Computed values

Within DFT (PBEsol), PtNi3GeSi3 (Pm, no. 6) is found to have a density of states within about 0.2 eV of the Fermi level of 0.311 states/eV per atom.

TiPtSSe3 (P3m1, no. 156) was studied in r2SCAN+rVV10, where its density of states within about 0.2 eV of the Fermi level equals 0.262 states/eV per atom.

Within MS2, rock salt ThN is found to have a density of states within about 0.2 eV of the Fermi level of 0.459 states/eV per atom and a mean Fermi velocity of 7.489 10⁵ m/s.

WO2 (Fm-3m, no. 225) was studied in r2SCAN meta-GGA, where its density of states within about 0.2 eV of the Fermi level equals 1.563 states/eV per atom and its mean Fermi velocity equals 1.964 10⁵ m/s.

TiMoH (Cm, no. 8) was studied in DFT (PBE), where its density of states within about 0.2 eV of the Fermi level equals 0.751 states/eV per atom and its mean Fermi velocity equals 3.411 10⁵ m/s.

Within DFT (PBE), a freestanding sheet of VS2 (remark: doubtful) is found to have a density of states within about 0.2 eV of the Fermi level of 0.726 states/eV per atom and a largest spin moment on one atom of 0.156 μB.

PdNi (Pm-3m) was studied in rSCAN, where its density of states within about 0.2 eV of the Fermi level equals 1.098 states/eV per atom, its mean Fermi velocity equals 3.757 10⁵ m/s, its spin polarisation near the Fermi level equals -80.16 % and its largest spin moment on one atom equals 0.923 μB.

Cr2HfZrN4 (Cmmm, no. 65) (-3% biaxial strain parallel to (001)) was studied in SCAN, where its density of states within about 0.2 eV of the Fermi level equals 0.310 states/eV per atom, its spin polarisation near the Fermi level equals 6.16 % and its largest spin moment on one atom equals 2.688 μB.

Within DFT-LDA, TaMoCo6 (P-6m2, no. 187) is found to have a density of states within about 0.2 eV of the Fermi level of 0.988 states/eV per atom.

PNbC2 (P63mc, no. 186) was studied in rev-vdW-DF2, where its density of states within about 0.2 eV of the Fermi level equals 0.744 states/eV per atom.

Pt2Si3C3Sn2 (P3m1) was studied in optB88-vdW, where its density of states within about 0.2 eV of the Fermi level equals 0.288 states/eV per atom.

Within r2SCAN meta-GGA, TaNbW2C4 (P2/m) (+1% biaxial strain in the (100) plane) is found to have a density of states within about 0.2 eV of the Fermi level of 0.404 states/eV per atom, an energy relative to the unstrained cell of 3.927 meV/atom and a mean in-plane stress, positive in tension of 5.861 GPa.